Crystal  Space group  Case  Functional  Remark  Result
Li4Co3Ti3O7(TeO6)(TeO3)  Cm  -  r2SCAN+U  -  shear modulus of elasticity 60 GPa; tensile modulus 152 GPa
ScAl2Si  P4/mmm  -  r²SCAN  -  shear modulus of elasticity 50 GPa; tensile modulus 128 GPa
Y2MoRu3  R-3m  -  r2SCAN+rVV10  the magnetic order is undecided  net magnetic moment μ 0.12 μ_B/atom
AgZnGaS3  I-42d  (110)-oriented surface  r²SCAN  -  IP 6.21 eV
In3GaO6  R-3  -  HSE06 (on a learned potential's structures, which DFT didn't relax again where its forces were small, with any size correction from that potential's own relaxations, and in HSE06's lattice)  -  E_m (Cu_i, lowest-barrier path, HSE06) 0.774 eV
Ge2Sb2Se5  P21/m  -  HSE06  -  theoretical E_g (direct) 0.46 eV; theoretical E_g^SOC 0.41 eV
Cs2AgBiF6  Fm-3m  -  optB86b-vdW  -  net magnetic moment μ 0.00 μ_B/atom
SrZn2O3  Immm  Li interstitial defect (Li_i)  the study of a defect (r2SCAN, against HSE06's band edges)  -  defect formation enthalpy at mid-gap E_F under the growth conditions most favourable to the defect 1.15 eV; formation energy of the interstitial with the Fermi level at midgap, referenced to the pure element -0.24 eV